Within B3LYP-D4/C-PCM, the intermediate in the aqueous cleavage of the Si-H bond of SiH(SiH3)2-H (a cluster model of silicon) by water (helped by ethylenediamine) (3 further explicit waters, etchant at 1 mol/L, associative path; at this point: adduct) is found to have a Si-H distance (bond to the leaving group) of 1.497 Å, a Si-O distance (new bond) of 1.906 Å and an angle between the new bond and the bond to the leaving group of 85 degrees.
Within RPBE, SiH4 on clean Pd(111) (coverage 0.95 per nm², reacted: split into SiH (on Pd) and 3 × H (on Pd), 3 Si-H bonds opened) is found to have a shortest bond from adsorbate Si to surface Pd of 2.25 Å.
The point defect C_Al in cubic aluminium phosphide (charge state +1) was studied in DFT (PBEsol), where its on-site force constant of C (in any direction) equals 12.8 eV/Å².
Within ωB97X-D3(BJ), gaseous HfF4(NH3) (name: amminetetrafluorohafnium) is found to have a zero-point energy of 1.263 eV.
Within transition-state theory on rev-vdW-DF2//r²SCAN+rVV10 (no better than guessing on published processes), the initial uptake of dicarbonyl(cyclopentadienyl)(ethyl)ruthenium after the inhibitor acetylacetone (enol) (100 Pa; a layer with a one-molecule gap in each cell wherever it stays) on uncovered Ru(0001) compared with a SiOCH surrogate, methylated amorphous SiO2 carrying 2.8 Si-bound CH3 and 1.4 OH per nm² (P_prec = 10 Pa) (remark: this method missed its lab check on sticking probabilities; first steps on ideal surfaces, not a film's selectivity; one patch of a glass that a learned potential made; the slab may have a lower form; this approach missed its lab check on selectivity; uptake on Ru(0001) may be too high) is found to have a log10 of the uptake rate on Ru(0001) over that on SiOCH (150 °C) of 12.4, a log10 of the uptake rate on Ru(0001) over that on SiOCH (250 °C) of 8.9 and a log10 of the uptake rate on Ru(0001) over that on SiOCH (350 °C) of 6.9.
Within r²SCAN + a Boltzmann size-effect model, YPd in Cmcm (averaged over orientations, single crystal with fully diffuse surfaces) (remark: not checked against measurements; its bulk resistivity comes from a calculation that missed its lab check) is found to have a thin-film resistivity at 295 K (5 nm thick) of 33.0 μΩ cm, a thin-film resistivity at 295 K (10 nm thick) of 25.3 μΩ cm, a thin-film resistivity at 295 K (20 nm thick) of 21.3 μΩ cm and a thin-film resistivity at 295 K (50 nm thick) of 18.9 μΩ cm.
Within r2SCAN meta-GGA, an O atom (bonded to 1 Ga and 3 Zn at 1.86 to 2.09 Å) in amorphous InGaZnO_x (In/Ga/Zn molar ratio 1/1/4) (quenched, defect-free, sample ID 1) (remark: such values missed their lab check; a learned potential made the glass) is found to have a quadrupole coupling C_Q of ¹⁷O of 2.16 MHz and a field-gradient asymmetry η of 0.75.
the gas-phase dissociative electron attachment e⁻ + RhCp(CNMe) → Rh(CNMe) + Cp⁻ (CNMe: methyl isocyanide) was studied in ωB97M-V//ωB97X-D3(BJ) (remark: not checked against measurements; a ground state's spin is unsure), where its thermochemical threshold energy at 0 K equals 1.07 eV.
Within DD-r²SCAN, interstitial Pt in alpha-quartz SiO2 in P3221 (net spin 0 μB at charge 0 and 1 μB at charge -1) (remark: one charge is never the lowest (negative U); such values missed their lab check) is found to have a vertical photoionization energy (electron release from charge -1) of 4.49 eV, a vertical emission energy if radiative (hole capture at charge -1) of 6.09 eV and a vertical photoionization energy (hole release from charge 0) of 10.58 eV.
Within ωB97M-V//ωB97X-D3(BJ), gas-phase negative ion formation via e⁻ + CrF4 → CrF3⁻ + F (remark: not checked against measurements) is found to have a thermochemical threshold energy at 0 K of 1.26 eV.
wurtzite AlN co-doped with Zn (8.33% of cation sites) and Si (8.33% of cation sites) (+2% biaxially strained (0001) film, disorder represented by a single Al40Zn4Si4N48 SQS, concerted polarization flip through the flat-layered hexagonal structure) was studied in DFT (PBEsol) (remark: not checked against measurements), where its switching barrier equals 278.6 meV per formula unit, its energy of the reversed state relative to the start, with the dopants left in place equals 0.7 meV per formula unit and its spontaneous polarization (half the charge switched along c) equals 126.0 μC/cm².
Pb-doped α-PbO2-type TiO2 (1 Pb_Ti + 1 V_O per 16 f.u.) (minimum-energy configuration among those examined, symmetry P1, at zero applied stress) was studied in r²SCAN+rVV10 (remark: not checked against measurements; the α-PbO2-type cell is partly reconstructed; the α-PbO2-type cell's phonons weren't tested), where its shortest lattice constant equals 4.553 Å, its middle lattice constant equals 4.924 Å, its longest lattice constant equals 5.508 Å, its volume per formula unit equals 30.87 Å³ and its largest displacement from an ideal site equals 0.68 Å.
An O atom (bonded to 4 In; 3.36 Å from the defect) at an O vacancy (charge +2; the missing O was bonded to 3 In; nearest metals In at 2.2 Å, In at 2.4 Å, In at 2.6 Å, In at 3.2 Å and Zn at 3.3 Å) in amorphous InZnO_x (In/Zn = 2/1) was studied in HSE06 on r²SCAN geometries (remark: such values missed their lab check; a learned potential made the glass), where its quadrupole coupling C_Q of ¹⁷O equals 1.03 MHz.
a free-standing (10-10) film of 2 cation layers cut from wurtzite (P63mc) AlN (bare) was studied in HSE06 on r²SCAN+rVV10 geometries (remark: this method missed its lab check; it may have no barrier to the lower form; only metastable; the k-mesh can miss a band edge), where its ionisation energy (from the bulk band edge, mean of both faces) equals 6.69 eV.
Within r²SCAN+rVV10, the (010) surface of θ (C2/m) Al2O3 (with water at a chemical potential of -1.5 eV from a free molecule's energy at 0 K, lowest termination found) (remark: not checked against measurements) is found to have a surface energy of 2.29 J/m² and a water coverage of 0 H2O per nm².
SiHBr3* → SiHBr2* + Br* on Mo(110) was studied in harmonic transition-state theory on r²SCAN+rVV10//rev-vdW-DF2 (remark: the same calculation in rev-vdW-DF2 missed its lab check on barriers; it probably has a faster way to split), where its log10 of the forward rate constant in s⁻¹ (200 °C) equals 12.3, its log10 of the forward rate constant in s⁻¹ (300 °C) equals 12.4, its log10 of the forward rate constant in s⁻¹ (400 °C) equals 12.4, its log10 of the backward rate constant in s⁻¹ (300 °C, per site at unit coverages) equals -13.1 and its log10 of the reaction probability per collision from the gas (300 °C) equals 0.0.
Within PBEsol ΔSCF on r²SCAN+rVV10 geometries, a Cl atom (in Cl3Hf; bonded to Hf, and to Y of the surface) of the adsorbed product of the step O-H* + HfCl4 → O-HfCl3* + HCl on bixbyite (Ia-3) Y2O3 with a hydroxylated (111) face carrying bridging OH at an areal density of 3.1 nm⁻² (adsorption density 0.52 nm⁻²) (remark: its lab check passed, but had no case like this; the product may have lower forms) is found to have a core-level Cl 2p3/2 binding energy (from the vacuum level of the adsorbate-free surface, calibrated to one measured line) of 202.83 eV.
Within LDA on rescaled PBEsol geometries, the [010]-oriented step edge on the aluminum-terminated (100) face of ruthenium monoaluminide in #221 (unreconstructed, one layer high, from the vicinal (301) surface with terraces 8.9 Å wide, second lowest-energy edge termination in PBEsol at midway chemical potentials, whose least coordinated atom is Al with 8 neighbours, with 0.5 fewer Al atoms per period than the crystal and its terraces would have) (remark: the same calculation in r2SCAN+rVV10 missed its lab check) is found to have a step formation energy per period (chemical potentials midway between the pure elements' limits) of 1200 meV, a step formation energy per length (chemical potentials midway between the pure elements' limits) of 405.2 meV/Å, a step formation energy per period (Ru-rich, at pure Ru's chemical potential) of 886 meV and a step formation energy per period (Al-rich, at pure Al's chemical potential) of 1514 meV.
the reaction Rh(EtCp)(cod)(g) + 15 O2(g) → Rh(s) + 15 CO2(g) + 21/2 H2(g) (cod: 1,5-cyclooctadiene) was studied in ωB97M-V with measured sublimation enthalpies (remark: this method missed its lab check), where its reaction enthalpy at 298 K equals -61.33 eV.
The etch step *In + *PH2 + HF(g) → *In-F + PH3(g) (HF turning PH2 into PH3; once the site has reacted with 1 HF) on InP(100)-(2×2), ending in P dimers with one H each (1.39 nm² cell) was studied in HSE06-D3(BJ)//r²SCAN+rVV10 (remark: not checked against measurements; other bonds change too), where its reaction energy (from the separated reactants to the separated products, at the best site found) equals 1.97 eV.
Within r²SCAN+rVV10, the ligand transfer F* + Si(CH3)3(NMe2) → NMe2* + SiF(CH3)3, which hands NMe2 to a top Zr atom (originally bonded to 6 F) on β-ZrF4 (100) facet (in-plane supercell area: 1.54 nm2) (remark: not checked against measurements) is found to have an adsorption energy before reaction (negative if bound) of -1.75 eV, a reaction energy (from the separated reactants to the separated products) of -0.39 eV, a reaction energy (from the separated reactants to the adsorbed products, before desorption) of -1.21 eV and a desorption energy of the gaseous product of 0.82 eV.
The (1 1 0) facet of Rh2Si in #62 (outer planes as cut: Rh/Si/Si/Rh at depths of 0.0/0.2/0.4/0.6 Å, axes: 5.5 × 3.9 × 7.4 Å) was studied in r²SCAN+rVV10//rev-vdW-DF2 (remark: not checked against measurements), where its surface energy (at mid-range chemical potentials) equals 2.6 J/m².
a free-standing Hf0.5Zr0.5O2 slab (parent phase: tetragonal P42/nmc, orientation: (112), cation layers: 8) (indexed on a 3.6 × 3.6 × 5.2 Å cell, Hf and Zr in alternate planes, with 1 × (3 O replaced by 2 N) on each face per 37 Å² cell) was studied in HSE06 on r²SCAN+rVV10 geometries (remark: not checked against measurements), where its energy of the crystal that it was cut from relative to the bulk monoclinic (P21/c) phase equals 124.8 meV per cation.
Within DD-PBE0 + transition-state theory with r²SCAN prefactors, amorphous gallium zinc oxide (Ga:Zn = 1:1 in atomic ratio) with interstitial hydrogen (structure 6, 162 atoms per cell) (remark: a learned potential made the glass; the activation energy is too high, to judge by measurements) is found to have an activation energy of the defect's diffusivity (charge +1, 100 to 400 °C) of 1.22 eV and a log10 of the diffusivity's Arrhenius prefactor in cm²/s (charge +1, 100 to 400 °C) of -1.9.
Within r2SCAN meta-GGA, the rough (110) surface of CsCl-type IrAl with 0.5 ML of self-adatoms on random lattice sites (mean over 2 configurations, 101 Å² surface unit cell) (remark: not checked against measurements; a wider cell would probably scatter more) is found to have a fraction of reflected electrons that keep their in-plane wavevector of 0.71 and a fraction of electrons reflected into another band of 0.18.
wz-GaN with a cation-site Sc concentration of 50% ((0001) epitaxial film, -3% biaxial strain, alloy modeled by one Ga24Sc24N48 SQS) was studied in r2SCAN meta-GGA (remark: not checked against measurements), where its lattice constant a equals 3.282 Å and its lattice constant c equals 5.350 Å.
Within r²SCAN+rVV10, m-Hf0.5Zr0.5O2 (space group P21/c) with substitutional La at 6.25% and Sc at 6.25% of cation sites plus charge-compensating vacancies at 3.12% of O sites (relaxed lattice parameters and positions (zero stress), one Hf14Zr14La2Sc2O62 SQS, no configurational averaging) is found to have an effective coordination number of La of 6.9, a mean bond length of La of 2.409 Å, an effective coordination number of Hf of 6.5, a mean bond length of Hf of 2.120 Å, an effective coordination number of Zr of 6.6 and a mean bond length of Zr of 2.142 Å.
Within DFT (PBEsol), orthorhombic antipolar ZrO2 (space group No. 61, Pbca) containing tellurium on 3.12% of its cation sites (relaxed lattice parameters and positions (zero stress), one Zr31TeO64 SQS, no configurational averaging) (remark: not checked against measurements) is found to have an energy relative to the polar Pca21 phase of -8.2 meV per formula unit.
An In atom (neighbours O at 2.09, 2.12, 2.14, 2.16 and 2.37 Å; nearest metal Ga at 3.08 Å; 4.77 Å from the defect) at an O vacancy holding one H (charge 0; as H on metal; the missing O was bonded to 1 In and 2 Zn; nearest metals In at 1.6 Å, Zn at 2.2 Å, Zn at 2.4 Å, Zn at 3.1 Å and Ga at 3.4 Å) in amorphous InGaZnO_x (In/Ga/Zn molar ratio 1/1/2) was studied in LAK on r²SCAN geometries (remark: a learned potential made the glass; it may ionize in a larger cell; this form is never the stable one in HSE06), where its net s spin on the atom (in its PAW sphere) equals 0.009 electrons, its net p spin on the atom (in its PAW sphere) equals 0.004 electrons and its net d spin on the atom (in its PAW sphere) equals 0.001 electrons.
Measurements on Si (Fd-3m) find a defect level above the valence band of 0.24 eV (for Cu, acceptor, atomic configuration uncertain, Hall effect or DLTS). The point defect Cu_Si in diamond cubic elemental silicon in #227 (ground-state configuration in each charge state) was studied in DD-r²SCAN (remark: the spin is unsure), where its transition level above valence band (0/-1) equals 0.45 eV, its pressure coefficient of the transition level's height above the valence band (0/-1) equals -5 meV/GPa and its pressure coefficient of the transition level's depth below the conduction band (0/-1) equals -12 meV/GPa.
Within HSE06 hybrid DFT, the point defect Nb_Zr in m-zirconium oxide (ground-state configuration in each charge state) (remark: not checked against measurements) is found to have a lowest principal value of the elastic dipole (positive if it expands the crystal) (charge +1, Fermi level at the valence band top) of -8.6 eV, a middle principal value of the elastic dipole (positive if it expands the crystal) (charge +1, Fermi level at the valence band top) of -5.2 eV and a highest principal value of the elastic dipole (positive if it expands the crystal) (charge +1, Fermi level at the valence band top) of -1.8 eV.
Within HSE06 (partly with r²SCAN force constants) + T-matrix and Boltzmann transport, the point defect Be_Hf in monoclinic hafnium dioxide (orientationally averaged, 1×10²⁰ cm⁻³ defects in the -2 charge state, Be displaced on relaxation into an interstitial–vacancy-like pair, without phonon–carrier scattering) (remark: the same calculation in r2SCAN missed its lab check on dopants that give free carriers; the defect's scattering is probably a little low; the host's anharmonic force constants fit less well than usual) is found to have a lattice thermal conductivity at 300 K (free paths limited by boundaries to 20 nm) of 4.50 W/(m K), a lattice thermal conductivity at 300 K (free paths limited by boundaries to 100 nm) of 6.48 W/(m K) and a lattice thermal conductivity at 300 K (free paths limited by boundaries to 1000 nm) of 8.76 W/(m K).